compound  space group  system  method  remark  net spin on the atom (in its Voronoi cell) [electrons]
α-quartz silicon dioxide  P3221, trigonal  F_i-F_i, charge -1, spin 1/2, about C1 symmetry, nucleus: Si with 4 O at 1.60 to 1.63 Å, 3.44 Å from the atom with the most spin  PBEsol on HSE06 geometries  this charge is never the stable one; HSE06, which gave the structure, may spread the hole too far  0.005